{"compound": "short-circuited TiN(111)/Pca2_1-Hf₀.₅Zr₀.₅O₂(001)/TiN(111) heterostructure with each electrode terminated by its Ti plane", "system": "8 cation planes thick, ordered alloy, rock-salt TiN strained to fit the film, single domain, polarization counted from cubic fluorite, with Ga in place of all the outermost cations and 1/2 O removed for each outermost cation at its top interface", "method": "RPBE on r2SCAN+rVV10 geometries", "remark": "not checked against measurements; an interface reacted", "ferroelectric modulation of the two-interface mean electron barrier (P↑ minus P↓) [eV]": 0.03, "areal energy difference ΔE/A (polarised up minus polarised down) [J m-2]": -0.81}
{"compound": "a shorted capacitor of wurtzite AlN (0001) between Ti-ended TiN(111) electrodes", "system": "8 cation planes thick, rock-salt TiN strained to fit the film, abrupt single-domain model, with 1/3 N removed for each outermost cation at its top interface", "method": "r2SCAN+rVV10", "remark": "not checked against measurements; sensitive to spin", "ferroelectric modulation of the two-interface mean electron barrier (P↑ minus P↓) [eV]": 0.17}
{"compound": "shorted metal-ferroelectric-metal structure of Pca2_1 Hf₀.₅Zr₀.₅O₂(001) with Mo(110) as top and bottom electrodes", "system": "8 cation planes thick, ordered alloy, bcc Mo strained to fit the film, abrupt single-domain model, polarization counted from cubic fluorite, with W in place of the metal of the electrode's first plane at its top interface", "method": "PBEsol on r2SCAN+rVV10 geometries", "remark": "not checked against measurements", "ferroelectric modulation of the two-interface mean electron barrier (P↑ minus P↓) [eV]": 0.20, "areal energy difference ΔE/A (polarised up minus polarised down) [J m-2]": -0.20}
{"compound": "a shorted capacitor of polar (Pca21) ZrO2 (001) between W(110) electrodes", "system": "8 cation planes thick, bcc W strained to fit the film, abrupt single-domain model, polarization counted from cubic fluorite, with 1/2 F added for each outermost cation at its top interface", "method": "RPBE on r2SCAN+rVV10 geometries", "remark": "not checked against measurements", "ferroelectric modulation of the two-interface mean electron barrier (P↑ minus P↓) [eV]": 0.07, "areal energy difference ΔE/A (polarised up minus polarised down) [J m-2]": -0.02}
{"compound": "shorted metal-ferroelectric-metal structure of Pca2_1 ZrO₂(001) with Mo(110) as top and bottom electrodes", "system": "8 cation planes thick, bcc Mo strained to fit the film, abrupt single-domain model, polarization counted from cubic fluorite, with 1/2 O removed for each outermost cation at its top interface", "method": "PBEsol on r2SCAN+rVV10 geometries", "remark": "not checked against measurements", "ferroelectric modulation of the two-interface mean electron barrier (P↑ minus P↓) [eV]": -0.14, "areal energy difference ΔE/A (polarised up minus polarised down) [J m-2]": 0.07}
{"compound": "shorted metal-ferroelectric-metal structure of Pca2_1 Hf₀.₅Zr₀.₅O₂(111) with Ru(0001) as top and bottom electrodes", "system": "6 cation planes thick, ordered alloy, hcp Ru strained to fit the film, abrupt single-domain model, polarization counted from cubic fluorite, with Pt in place of the metal of the electrode's first plane at its top interface", "method": "PBEsol on r2SCAN+rVV10 geometries", "remark": "not checked against measurements", "ferroelectric modulation of the two-interface mean electron barrier (P↑ minus P↓) [eV]": -0.21, "areal energy difference ΔE/A (polarised up minus polarised down) [J m-2]": -0.43}
{"compound": "a shorted capacitor of wurtzite AlN (0001) between Pt(111) electrodes", "system": "8 cation planes thick, fcc Pt strained to fit the film, single domain, with 1/3 O added for each outermost cation at its top interface", "method": "TASK on r2SCAN+rVV10 geometries", "remark": "not checked against measurements; an electrode reconstructed; an interface reacted", "ferroelectric modulation of the two-interface mean electron barrier (P↑ minus P↓) [eV]": -0.69}